DFT results

- monoclinic ZrO2 (space group P21/c), Nb on Zr's site, charge -1, spin 1, about C1 symmetry, nucleus: Nb with 7 O at 2.11 to 2.28 Å, part of the defect and with the most spin: DD-PBE0 on HSE06 geometries (remark: transition-metal guests' couplings missed their lab check; the orbital term is left out, and may be large) anisotropic hyperfine constant b of ⁹³Nb (A∥ = a + 2b) 25.1 MHz
- monoclinic hafnium(IV) oxide (space group P2_1/c), Nb_Hf–V_O center, charge -1, spin 1, on the O site with 4 Hf at a mean 2.20 Å, about C1 symmetry, nucleus: Nb with 6 O at 2.12 to 2.26 Å, part of the defect and with the most spin: HSE (remark: transition-metal guests' couplings missed their lab check; the orbital term is left out, and may be large) anisotropic hyperfine constant b of ⁹³Nb (A∥ = a + 2b) 24.4 MHz